Within r²SCAN+rVV10, the V_Ga (q = 0) defect in orthorhombic FeInGaO4 [Imma] (28-atom cell) is found to have a density of states within about 0.4 eV of the Fermi level of 0.198 states/eV per atom, a spin polarisation near the Fermi level of -99.08 %, a net spin moment of the cell of 19 μB and a largest spin moment on one atom of 3.949 μB. Within PBEsol, the Mn_Si defect in cubic NiSi2 (nickel disilicide) [Fm-3m] (1 in 16) is found to have a substitution energy of 0.36 eV. Within r2SCAN, an orthorhombic Mo2Co3Si4(010) slab [Imm2] (17.3 Å film) is found to have a density of states within about 0.2 eV of the Fermi level of 0.388 states/eV per atom. Within HSE06, triclinic In2SnS5 [P1] is found to have a calculated widest gap near the Fermi level of 2.501 eV and a calculated gap between filled and empty levels of 2.501 eV.